DFT (r2SCAN) gives the (110) interface between twin-related β-Ga2O3 domains (remark: not checked against measurements; a lower structure may exist) a grain boundary energy of 1.195 J/m² and an excess volume per area of 0.04 Å.
DFT (PBEsol) predicts that Al at the In position adjacent to an In vacancy (Al_In–V_In) in indium(III) phosphide (at the energy minimum of the migration path) (remark: the same calculation in r2SCAN missed its lab check) has a lowest principal value of the elastic dipole (positive if it expands the crystal) (charge -3, Fermi level at the valence band top) of -16.1 eV, a middle principal value of the elastic dipole (positive if it expands the crystal) (charge -3, Fermi level at the valence band top) of -15.7 eV and a highest principal value of the elastic dipole (positive if it expands the crystal) (charge -3, Fermi level at the valence band top) of -14.6 eV.
r2SCAN ΔSCF on HSE06 geometries gives a Ga atom (bonded to 4 N at 1.95 to 1.97 Å; 3.4 Å from the defect's centre; 6.1 Å into the Al0.25Ga0.75N from the interface at the N face (000-1) of GaN) at interstitial H (charge +1; 4.9 Å into the Al0.25Ga0.75N from the interface at the N face (000-1) of GaN) in a stack of pseudomorphic Al0.25Ga0.75N on GaN(0001) (remark: atoms' shifts narrowly missed their lab check; one small model of the interface; the alloy is an ordered stand-in; includes this model's interface dipole) a core-level Ga 2p binding-energy shift (relative to the mean line inside the GaN without the defect) of 0.46 eV.
harmonic transition-state theory on r2SCAN+rVV10//rev-vdW-DF2 predicts that Cl transfer from TiCpCl3* to AlH(CH3)2* giving TiCpCl2* and AlH(CH3)2Cl* on Al-terminated γ-TiAl(110) (remark: the same calculation in rev-vdW-DF2 missed its lab check on barriers; a bond is so stretched that an adsorbate may be little more than its pieces; the energy of spin polarization is rev-vdW-DF2's; DFT didn't follow the whole path; the slab's lower magnetic state isn't used) has a log10 of the backward rate constant in s⁻¹ (300 °C, per site at unit coverages) of -0.4.
ωB97M-V/SMD//B3LYP-D4 gives the wet-etch step in which H3PO4 in water breaks the Si-N bond of the SiCN cluster model Si(CH3)(NH2)2-NHSiH3 (explicit solvation by 3 further H2O, 1 mol dm⁻³ etchant, by an associative mechanism) (remark: this method missed its lab check; the change with temperature is unreliable; probably overstates the barrier, as another protonated group would leave first; ωB97M-V's Si-N barriers are far below those from measured etch rates) a Gibbs energy barrier at 80 °C (largest rise from the reactants or any minimum reached first) of 64.0 kJ/mol, a log10 of the Eyring rate per bond in s⁻¹ (80 °C, 1 mol/L of etchant) of 3.4, a Gibbs energy barrier at 160 °C (largest rise from the reactants or any minimum reached first) of 66.2 kJ/mol and a log10 of the Eyring rate per bond in s⁻¹ (160 °C, 1 mol/L of etchant) of 5.0.
r2SCAN-D4//PBE0-D3(BJ) predicts that the gas-phase reaction SiH2F2 → SiF2 + H2 (remark: not checked against measurements) has a reaction enthalpy at 298 K of 154.1 kJ/mol.
r2SCAN+rVV10 gives wurtzite GaN with Gd on 25% of the cation sites (stress-free, one quasi-random Ga36Gd12N48 cell, uniform polarization reversal through the layered hexagonal structure) a spontaneous polarization (half the charge switched along c) of 113.8 μC/cm², a mean travel of the anions relative to the cations of 1.221 Å and an effective charge of an anion over its travel of -2.99 e.
ωB97M-V/SMD//B3LYP-D4 with 12 explicit outer waters plus a DLPNO-CCSD(T) correction found without them gives the solution equilibrium Br^- + [Au(H2O)4]^3+ <=> [AuBr(H2O)3]^2+ + H2O with water as the solvent (remark: the same calculation in ωB97M-V/SMD missed its lab check; the method's mean absolute error on like measurements is 2.3 log units) a log10 of the binding constant at 25 °C of 15.5.
DD-PBE0 predicts that interstitial H in amorphous In-Ga-Zn oxide (In:Ga:Zn = 3:1:1) (168-atom sample no. 3, Fermi level at the conduction band minimum, against ½H2) (remark: a learned potential made the glass; not checked against measurements; includes a lasting rearrangement of the glass) has a formation energy at the most stable site (charge -1, as a hydroxyl beside two trapped electrons) of -0.16 eV.
a collision-limit estimate on CCSD(T)//PBE0-D3(BJ) predicts that the gas-phase reaction YCp3(CO) → YCp3 + CO (remark: not checked against measurements) has a log10 of an upper bound on the high-pressure rate constant in s⁻¹ (200 °C) of 12.9.
ωB97X-D3(BJ) predicts that the MoF6 + BCl3 → MoClF5 + BCl2F TS (ligand exchange, gas phase) (reaction step 1 of 2 on the singlet potential energy surface) has a Mo-F distance (bond that the reaction breaks) of 1.95 Å, a Mo-F Mayer bond order (bond that the reaction breaks) of 0.62, a B-Cl distance (bond that the reaction breaks) of 1.82 Å, a B-Cl Mayer bond order (bond that the reaction breaks) of 1.01, a Mo-Cl distance (bond that the reaction forms) of 2.87 Å and a Mo-Cl Mayer bond order (bond that the reaction forms) of 0.45.
r2SCAN-D4//ωB97X-D3(BJ) predicts that gaseous Zr(NH2)2 (name: diamidozirconium) (remark: a ground state's spin is unsure) has an electronic energy of the triplet relative to the singlet of -0.05 eV.
PBEsol on r2SCAN+rVV10 geometries gives wurtzite AlN(0001) sandwiched between short-circuited Ru(0001) electrodes (6 cation planes thick, hcp Ru strained to fit the film, abrupt single-domain model) (remark: not checked against measurements; the film is so thin that its interfaces distort its middle; sensitive to the k-mesh) an out-of-plane electric field in the film (negative if it opposes the polarization) of 1.5 MV/cm.
ωB97X-D3(BJ) gives gaseous Ru(allyl)(CO) (name: (allyl)(carbonyl)ruthenium) a zero-point energy of 2.151 eV.
r2SCAN+rVV10 gives a C atom (bonded to H, 2 C and Ru, and to Hf of the surface) of intact adsorbed Ru(EtCp)2 on bare monoclinic HfO2(-111) (coverage 0.76 per nm²) a bond length C-H of 1.09 Å, a shortest bond length C-C of 1.44 Å, a longest bond length C-C of 1.45 Å, a bond length C-Ru of 2.14 Å, a bond length C-Hf (to the surface) of 2.91 Å and a height above the adsorbate-free surface's top heavy atom of 1.4 Å.
DD-PBE0 on HSE06 geometries gives Fe at the Si position (Fe_Si) in disilicon dinitride oxide (space group Cmc2_1) (charge +1, spin 3/2, about C1 symmetry, nucleus: N with 2 Si at 1.74 to 1.76 Å and 1 Fe at 1.80 Å, 1.8 Å from the atom with the most spin) (remark: the ground state is unsure; the sign means little, as η is near 1) a quadrupole coupling eQVzz/h of ¹⁴N of 2.89 MHz.
PBEsol on r2SCAN geometries gives one Al interstitial in porous carbon-doped oxide (SiCOH) with a methyl-to-Si ratio of 2/3 (charge q = +1, EF − E_VBM = Eg/2, mean of the per-cell minimum-energy sites) (remark: not checked against measurements; the glass is a bond-switching model) a solution energy (against bulk Al) of 0.95 eV and a solution energy (against a free Al atom) of -2.86 eV.
scalar-relativistic r2SCAN gives an isolated pair of neutral Ar and Bi atoms (lowest electronic state found, head-on collision, by centre-of-mass energy) (remark: not checked against measurements; lacks spin-orbit coupling, which matters here) a distance of closest approach (at 1 eV) of 2.683 Å, a distance of closest approach (at 3 eV) of 2.241 Å, a distance of closest approach (at 10 eV) of 1.824 Å, a distance of closest approach (at 30 eV) of 1.509 Å and a distance of closest approach (at 100 eV) of 1.176 Å.
rev-vdW-DF2 gives the reaction Al(CH3CH(CH2)CH3)2(EtCp)* → Al(CH3CH(CH2)CH3)2* + (EtCp)* on Al-terminated RuAl(100) (remark: this method missed its lab check; no saddle, and the path may rise further; the top lies below the separated reactants or products) an energy of the proposed path's top above the adsorbed reactant of 0.05 eV and an energy of the proposed path's top relative to the gas-phase reactant of -1.93 eV.
RPBE on rescaled PBEsol geometries gives the (112) face of nickel disilicide (CaF2 type, unreconstructed, vicinal of (111), intact Si-Ni-Si terrace layer, 3rd lowest-energy edge (PBEsol, midpoint μ), min. CN = 4 at Ni, ΔN_Si = −1 per period vs. bulk + terraces) (remark: not checked against measurements) a surface energy (chemical potentials midway between the pure elements' limits) of 1.15 J/m2.
PBEsol (partly with r2SCAN force constants) + T-matrix and Boltzmann transport gives Nb at the Zn position (Nb_Zn) in IGZO (space group R3m) (ordered approximant, net defect charge +3 e, 1×10²⁶ defects/m³, e-ph scattering omitted) (remark: the same calculation in r2SCAN missed its lab check on dopants that give free carriers; the defect's scattering is probably a little low; the real, disordered material conducts heat much less well) a mean phonon-defect scattering rate from the force-constant change alone (0.5 THz) of 0.092 ns⁻¹, a mean phonon-defect scattering rate from the force-constant change alone (1 THz) of 1.7 ns⁻¹, a mean phonon-defect scattering rate from the force-constant change alone (1.5 THz) of 14 ns⁻¹, a mean phonon-defect scattering rate from the force-constant change alone (2 THz) of 160 ns⁻¹, a mean phonon-defect scattering rate from the force-constant change alone (3 THz) of 53 ns⁻¹ and a mean phonon-defect scattering rate from the force-constant change alone (4 THz) of 92 ns⁻¹.
transition-state theory with Eckart tunneling on ωB97M-V//ωB97X-D3(BJ) gives the gas-phase addition Nb((CH3)3CN)(N(CH3)2)3 + HCl → Nb((CH3)3CNH)(N(CH3)2)3Cl (remark: not checked against measurements; overstated, as the saddle lies below the reactants; may be far slower at low pressure) a log10 of the reaction probability per collision (100 °C, high-pressure limit) of -0.1, a log10 of the reaction probability per collision (200 °C, high-pressure limit) of -0.7, a log10 of the reaction probability per collision (300 °C, high-pressure limit) of -1.2 and a log10 of the reaction probability per collision (400 °C, high-pressure limit) of -1.6.
r2SCAN+rVV10 gives TiN (100) surface, bare before adsorption, with 8.4 × 10¹⁴ O atoms/cm² adsorbed (0.71 nm² supercell) (remark: a rebuilt layer, which a real surface needn't reach; the slab may be too thin) a mean Bader charge (added O bonded to 2 Ti) of -1.10 e and a mean O-Ti bond length (added O bonded to 2 Ti) of 1.834 Å.
r2SCAN+rVV10 predicts that Gd-doped polar orthorhombic Hf0.5Zr0.5O2 (Pca2₁) with Gd on 6.25% of cation sites and charge-compensating vacancies on 1.56% of O sites ((001) film, +1% biaxial strain, Hf15Zr15Gd2O63 SQS cell, homogeneous polarization switching via Pbcm with O crossing the cation planes) (remark: 4f levels left out) has a volume per cation site (at the transition state) of 33.53 Å³ and a calculated band gap (at the transition state) of 3.77 eV.